Compound	Space group	Case	Method	Remark	Result	experimental value
Ga3Al2P4As	Cm, No. 8	uniaxial [001] strain of +3%	PBEsol	-	longest P–neighbour distance in the first coordination sphere 2.414 Å; mean transverse strain ε_trans -0.553 %	-
Li7TaO6	R3	-	HSE06	-	computed smallest valence-to-conduction band gap at the same k-point 6.319 eV	-
ordered Ge0.1Si0.9	R3m, No. 160	uniaxial [0001] strain of +0.8%	PBEsol	-	mean transverse strain ε_trans -0.145 %	-
ordered Ge0.5Sn2.5N4	F-43m, No. 216	-	r²SCAN	-	CBM effective mass 0.12 m_e	-
Ba2TiTaO6	P4/mmm, No. 123	under uniaxial strain of +2.4% in the [001] direction, other dimensions fixed	PBEsol	-	density of states within about 0.2 eV of the Fermi energy 0.232 states/eV per atom; E_strain 6.442 meV per atom; uniaxial tensile stress (negative in compression) 6.660 GPa	-
Ti3Mn3Sn2	P-6m2, No. 187	-	PBE	-	cell length a 5.763 Å; cell parameter along the c axis 4.459 Å; D_calc 7.068 g/cm3; average nearest-neighbour interatomic distance 2.701 Å	-
2H-CuAlO2	P63/mmc	+2% biaxial strain in the (0001) plane, other dimensions held	PBEsol	-	average nearest-neighbour interatomic distance 1.880 Å; d_min(Cu–first shell) 1.863 Å; longest Cu–neighbour distance in the first coordination sphere 1.863 Å	-
ordered Ga0.8Al0.2As	Imm2, No. 44	uniaxial [010] strain of +2.25%	PBE0@PBE	-	computed VBM–CBM gap 1.89 eV	Ga0.8Al0.2As (alloy, F-43m): band gap = 1.7 eV (film, host layers of quantum well solar cell)
Y3TaO7	C2221, No. 20	-	WC	doubtful: it includes the strain energy of another functional's geometry	ΔHf -3.51 eV per atom	-
Mo3WSe8	Imm2	-	GFN1-xTB (tight binding)	-	CBM effective mass 1.07 m_e	-
Ti3MoCo2	Fmm2, No. 42	uniaxial [100] strain of +1%	PBE	-	density of states within about 0.2 eV of the Fermi energy 1.290 states/eV per atom; E_strain 0.736 meV per atom; uniaxial tensile stress (negative in compression) 1.981 GPa	-
WMoSe2Te2	P3m1	+2.25% biaxial strain in the (0001) plane	r²SCAN+rVV10	-	lowest ω_opt(Γ) (< 0 if imaginary) 14.65 cm⁻¹	-